Simulation summary

r²SCAN gives amorphous silicon aluminum oxynitride (Al/(Si+Al) = 0.39, N/(N+O) = 0.6) (remark: a learned potential made the glass) a total dielectric constant (electronic + ionic) of 8.59.
r²SCAN predicts that a-Ta0.6Zn0.4O1.9 (remark: a learned potential made the glass) has a total dielectric constant (electronic + ionic) of 18.4.
r²SCAN gives a-In0.12Ge0.23S0.65 (remark: a learned potential made the glass) a total dielectric constant (electronic + ionic) of 9.06.
r2SCAN with HSE06's shift predicts that a-Al0.35Hf0.23Lu0.23Ti0.19O1.71 (remark: a learned potential made the glass) has a theoretical Tauc gap of 4.55 eV and a refractive index at 633 nm of 1.953.
r2SCAN with HSE06's shift predicts that a-Zr0.62Al0.2Si0.18O1.9 (remark: a learned potential made the glass) has a theoretical Tauc gap of 5.32 eV and a refractive index at 633 nm of 1.983.
r²SCAN gives a-Ta0.35Ti0.07Te0.58O2.175 (remark: a learned potential made the glass) a total dielectric constant (electronic + ionic) of 22.7.
r2SCAN+rVV10 predicts that a-Ta0.1Te0.9O2.05 (remark: a learned potential made the glass) has a mass density of 5.871 g/cm^3, an elastic modulus of 49.7 GPa, an average coordination number of the cations of 4.30, a bond length averaged over all bonds of 1.971 Å and a per-atom formation energy of -1.31 eV/atom.
r²SCAN gives a-Ta0.52Ti0.21Ge0.2Hf0.07O2.26 (remark: a learned potential made the glass) a total dielectric constant (electronic + ionic) of 16.8.
r2SCAN+D3 gives a-Ge0.18Si0.13As0.27Se0.046S0.374 (remark: a learned potential made the glass) a ΔE_form of -0.240 eV/atom.
r²SCAN gives a-Ge0.25Ti0.12Al0.07Te0.56O1.965 (remark: a learned potential made the glass) a total dielectric constant (electronic + ionic) of 17.3.
r2SCAN with HSE06's shift predicts that amorphous Nb25Te75 oxide (remark: a learned potential made the glass) has a theoretical Tauc gap of 3.53 eV and a refractive index at 633 nm of 2.202.
r2SCAN+rVV10 predicts that a-Si0.36Ba0.28B0.26La0.1O1.54 (remark: a learned potential made the glass) has a mass density of 3.888 g/cm^3, an elastic modulus of 54.1 GPa, an average coordination number of the cations of 5.16, a bond length averaged over all bonds of 2.216 Å and a per-atom formation energy of -3.09 eV/atom.
r2SCAN with HSE06's shift predicts that a-Zn0.72In0.2Sn0.08O1.18 (remark: a learned potential made the glass) has a refractive index at 633 nm of 2.125.
r2SCAN+rVV10 gives amorphous Ge36Sb17Te32S15 (remark: a learned potential made the glass) a mass density of 5.249 g/cm^3, an elastic modulus of 31.1 GPa, a mean number of nearest neighbours of 2.94, a bond length averaged over all bonds of 2.652 Å and a per-atom formation energy of -0.00558 eV/atom.
r2SCAN with HSE06's shift predicts that amorphous Si40N39B14O7 at 2.405 g/cm³ (remark: a learned potential made the glass; this method failed a lab check: refractive index) has a refractive index at 633 nm of 2.426.
r2SCAN with HSE06's shift predicts that amorphous Zr13Te87 oxide (remark: a learned potential made the glass) has a theoretical Tauc gap of 3.55 eV and a refractive index at 633 nm of 2.159.